Calculated properties

According to rev-vdW-DF2, the reaction NiCp(NO)* → Ni(Cp)* + NO* on Si-terminated NiSi2(111) precovered with 15.6 Si per nm² (1.15 nm² cell) (remark: the surface itself rearranges; the layer rearranges into a lower form than its reference) has a Ni-N bond length in the transition state (breaking bond) of 2.60 angstrom, an abs(ν_imag) at the TS, rigid slab of 35 cm^-1, a net Bader charge of the adsorbate at the transition state of -2.32 e and a zero-point energy contribution to the forward activation barrier of -0.03 eV.